crystal  space group  system  method  density of states N(E) averaged over approximately EF ± 0.2 eV [states/eV per atom]
AgNi2AlTe4  I-42m  lattice parameters set to AgZn2AlTe4 values  MS-PBEl  0.788